Formula & Symmetry & Theory & Remark & Formation energy [eV per atom] \\
\hline
CoIn2SnBi & P3m1 & revTPSS & doubtful: it includes the strain energy of another functional's geometry & 0.17 \\
Cd$_2$ZnS$_3$ & P6$_3$mc & PET-OMat-S (machine-learned potential) & - & -0.68 \\
Mo$_2$TiSe$_6$ & C2/m & r²SCAN+rVV10 & - & -0.83 \\
LiAg$_2$Ga$_3$O$_6$ & C2/m & HSE06 & - & -1.46 \\
PbZnSe$_2$ & Pmn2$_1$ & HSE06 & doubtful: it includes the strain energy of another functional's geometry & -0.66 \\
NbZn$_2$Ag & P4/mmm & WC & - & -0.08 \\
ScCoNiB$_2$ & I$\bar{4}$m2 & r²SCAN+rVV10 & - & -0.62 \\
Ta$_2$Ti$_2$CN & P$\bar{3}$m1 & vdW-DF3-opt1 & - & -1.04 \\
Pt$_2$CuAl & P4/mmm & AM05 & - & -0.71 \\
Sc2As & P4/nmm & RPA@r²SCAN & - & -1.03 \\
Na2GeMoN4 & I-4 & MACE-MPA-0 (machine-learned potential) & - & -0.37 \\
ErSeF & P4/nmm & SevenNet-0 (machine-learned potential) & - & -2.82 \\